{"compound": "α-cristobalite SiO2(101) with 4.9 single silanols per nm²", "system": "Mn atom (in C5H5Mn; bonded to 5 C, and to 2 O of the surface) of the adsorbed product of the step O-H* + MnCp2 → O-Mn(C5H5)* + CpH, coverage 0.61 per nm²", "method": "r2SCAN ΔSCF on r2SCAN+rVV10 geometries", "remark": "its lab check passed, but had no case like this; its calibration, in a metal, may not carry over; the product may have lower forms; less sure, as electrons probably drifted into a level that the hole pulls down; about the mean of a spin-split line; less sure for a transition metal in a compound", "core-level Mn 2p3/2 binding energy (from the vacuum level of the adsorbate-free surface, calibrated to one measured line) [eV]": 646.27}